Computed values

beta-PbO₂ (#136), +2% biaxial strain parallel to (001) | DFT (PBEsol) | energy relative to the unstrained structure: 4.602 meV per atom | direction-averaged in-plane stress σ_ip (positive for tension): 2.828 GPa
Mg₃TeSe₂ (#71), +1% biaxial strain parallel to (010) | PET-OMat-S (machine-learned potential) | energy relative to the unstrained structure: 1.565 meV per atom | direction-averaged in-plane stress σ_ip (positive for tension): 1.091 GPa
Hf₃ZrC₂ (#6), +1% [010] uniaxial strain | SevenNet-l3i5 (machine-learned potential) | energy relative to the unstrained structure: 0.944 meV per atom | uniaxial stress (tension positive): 1.776 GPa
Ba₂Ag₄CuGe₃ (#115), +1.5% biaxial strain parallel to (001) | PET-OMAD-S (machine-learned potential) | energy relative to the unstrained structure: 1.652 meV per atom | direction-averaged in-plane stress σ_ip (positive for tension): 0.863 GPa
L10 NiFe, +1.12% [100]/[001] shear strain | PET-OMat-S (machine-learned potential) | energy relative to the unstrained structure: 0.535 meV per atom | shear stress τ: 1.363 GPa
AgSe₂O₅ (#15), -4.5% biaxial strain parallel to (001) | r²SCAN+D3(BJ) | energy relative to the unstrained structure: 12.94 meV per atom | direction-averaged in-plane stress σ_ip (positive for tension): -2.719 GPa
tetragonal CaTiO₃ (#140), uniaxially strained by +1.5% along [110], zero transverse strain | rigid-ion Morse (force field) | energy relative to the unstrained structure: 2.112 meV per atom | uniaxial stress (tension positive): 3.913 GPa
Ti₂PSb (#194), +2% [11-20] uniaxial strain | PET-OMat-S (machine-learned potential) | energy relative to the unstrained structure: 3.107 meV per atom | uniaxial stress (tension positive): 2.680 GPa
Ba₆SnO₈ (#225), -1.5% biaxial strain parallel to (001) | DFT (PBEsol) (remark: doubtful: two programs disagree under PBEsol) | energy relative to the unstrained structure: 4.974 meV per atom
InGa₅AsSb₅ (#156), -1.2% [0001] uniaxial strain | DFT (PBEsol) | energy relative to the unstrained structure: 1.086 meV per atom | uniaxial stress (tension positive): -0.925 GPa
Ti₃MoAl₂ (#164), uniaxially strained by +1.5% along [0001], zero transverse strain | MS-B86bl | energy relative to the unstrained structure: 2.329 meV per atom | uniaxial stress (tension positive): 3.554 GPa
KH₂PO₃S (#8), under biaxial strain of +3% in the (001) plane, other dimensions fixed | vdW-DF | energy relative to the unstrained structure: 5.128 meV per atom | direction-averaged in-plane stress σ_ip (positive for tension): 1.688 GPa